DFT results

| formula | symmetry | case | theory | remark | net spin moment of the cell [μB] | largest spin moment on one atom [μB] |
|---|---|---|---|---|---|---|
| CaF₄Mg | I4₁md, No. 109 | Al incorporated on the Ca sublattice (Al_Ca), 1/4 substitution | r2SCAN meta-GGA | doubtful | 0.481 | 0.061 |
| BeO₂Zn | I-42d, No. 122 | Au incorporated on the Zn sublattice (Au_Zn), 1/10 substitution | DFT (PBEsol) | - | 1 | 0.394 |
| Hf₂O₈TiZr | C222, No. 21 | N incorporated on the O sublattice (N_O) (next to 1 Hf, 1 Ti and 1 Zr), 1/32 substitution | RPBE | - | 1 | 0.676 |
| novgorodovaite (CaCH₂O₃Cl) | - | Se incorporated on the Cl sublattice (Se_Cl), 1/4 substitution | r2SCAN meta-GGA | - | 1 | 0.510 |
| HfO₄Zr | I4₁/a, No. 88 | neutral Li in an interstitial position (Liᵢ), 24 atoms/cell | r2SCAN+rVV10 | - | 1 | 0.162 |
| LiMnF3 | R-3 | Ni substituting for Li, 1 in 8 | DFT (PBEsol) | - | 1 | 4.521 |
| AlGaO₃ | R3c, No. 161 | Pb incorporated on the Al sublattice (Pb_Al), 1/8 substitution | DFT (PBE) | - | 0.926 | 0.124 |
| GeN₈Si₅ | Cc, No. 9 | Ga incorporated on the Si sublattice (Ga_Si) (site 2 of 5), 1/10 substitution | DFT-LDA | doubtful | 0.500 | 0.230 |
| NaCrO2 | C2/m | neutral O interstitial, 32-atom cell | rSCAN | - | 0.000 | 2.810 |
| Bi3SbSeTe5 | P1 | Ti substituting for Bi (next to 1 Se and 5 Te), 1 in 9 | r2SCAN+rVV10 | - | 1 | 0.797 |
| Co₃O₈Zn₂ | P6₃mc, No. 186 | neutral antisite Zn on the Co sublattice (Zn_Co), 26 atoms/cell | r2SCANh | - | 7 | 0.803 |
| CsBrF4 | C2/m | Se substituting for Br (site 2 of 2), 1 in 4 | DFT (PBEsol) | - | 1 | 0.341 |
| P | - | Zn substitutional (Zn_P) in a sheet, 1/32 substitution | DFT (PBEsol) | - | 0.985 | 0.076 |
| rutile SnO2 | P42/mnm | neutral Sn vacancy, 24-atom cell | DFT (PBEsol) | - | 3.99 | 0.562 |
| InO₃Sc | R-3, No. 148 | neutral Sc monovacancy (V_Sc), 40 atoms/cell | DFT-LDA | - | 3 | 0.524 |
| Cd₁₀SSe₉ | P1, No. 1 | As incorporated on the Se sublattice (As_Se) (site 8 of 9), 1/18 substitution | DFT-LDA | doubtful: the moment doesn't fit the electron count, so bands are partly filled on this k-mesh | 0.555 | 0.253 |
| MoSeTe₃W | P3m1, No. 156 | neutral F in an interstitial position (Fᵢ), 24 atoms/cell | rev-vdW-DF2 | doubtful: the moment doesn't fit the electron count, so bands are partly filled on this k-mesh | 0.558 | 0.107 |
| Br₄K₂Pd | P4/mmm, No. 123 | Cu incorporated on the Pd sublattice (Cu_Pd), 25% Cu-doped | HSE06 hybrid DFT | - | 1 | 0.518 |
| NaCl-type GaN | - | neutral N self-interstitial (Nᵢ), 32 atoms/cell | PBEsol+D3(BJ) | doubtful: the moment doesn't fit the electron count, so bands are partly filled on this k-mesh | 0.564 | 0.058 |
| nitratine (NNaO₃) | - | Ge incorporated on the N sublattice (Ge_N), 12.5% Ge-doped | r2SCAN meta-GGA | - | 0.997 | 0.234 |
| Mo₃Te₃Tl | P6₃/m, No. 176 | neutral antisite Te on the Tl sublattice (Te_Tl), 28 atoms/cell | LAK | doubtful: the moment doesn't fit the electron count, so bands are partly filled on this k-mesh | 2 | 0.698 |
| CdLi₂Mn₃O₈ | R-3m, No. 166 | Pd incorporated on the Li sublattice (Pd_Li), 1/4 substitution | LDA+U | - | 19 | 3.021 |
| LaRhO3 | Pnma | Sr substituting for La, 25% Sr | DFT (PBEsol) | doubtful | 0.173 | 0.027 |
| GaInS₂ | P-6m2, No. 187 | neutral H in an interstitial position (Hᵢ), 32 atoms/cell | DFT-LDA | doubtful | 0.334 | 0.053 |